When ZnCd2Al2Se6 (P1, no. 1) is calculated with v2-sregTM, the effective mass of electrons is 0.18 m₀.